Calculated properties

Task: estimate the SCAN result for Ga2Ni5Co in No. 139 (remark: doubtful: it includes the strain energy of another functional's geometry).
Answer: energy of mixing from Co3Ga and Ni3Ga in the Pm-3m structure 11.26 meV/atom

Task: estimate the r2SCAN result for the point defect Na_{Mn} (next to 3 Al and 9 Mn) in rhombohedral Al8Mn5 (1 out of 10) (remark: doubtful).
Answer: net spin moment of the cell 26.3 μB

Q: What does HSE06 give for a sheet of SnLiBr3 in No. 36 (1L)?
A: The calculated band gap is 3.59 eV.

Q: What does HSE06 give for a neutral K-on-Ac antisite in KAcCl4 in P4/mmm (24-atom cell, from the pure elements) (remark: doubtful: it includes the strain energy of another functional's geometry)?
A: The formation energy is 9.93 eV.

Q: What does r2SCAN give for MoCrB2 in No. 38?
A: The density of states within about 0.4 eV of the Fermi level is 0.541 states/eV per atom and the energy of mixing from CrB and MoB in the Cmcm structure is 32.80 meV/atom.

Task: estimate the N12 result for Ir6Sc2B in No. 225 (remark: doubtful).
Answer: density of states within about 0.4 eV of the Fermi level 0.464 states/eV per atom

Q: What does HSE06 give for Pb2CaTe3 in No. 164?
A: The formation energy is -0.91 eV/atom.

Task: estimate the SCAN result for Bi2RuMnP2 in No. 6 (remark: doubtful: it includes the strain energy of another functional's geometry).
Answer: energy of mixing from MnRuP4 and MnRuBi4 in the P2/m structure 91.15 meV/atom